First-principles data

When Zn substituting for Mg (site 2 of 2) in β-MgMoO4 (space group C2/m) (1 in 4) is calculated with EV93, the onset of strong absorption (10 per μm) is 4.033 eV, the reflectance at 589 nm is 13.74 %, the refractive index at 589 nm is 2.178, the extinction coefficient at 589 nm is 0.000, the refractive index at 193 nm is 2.109 and the extinction coefficient at 193 nm is 0.814.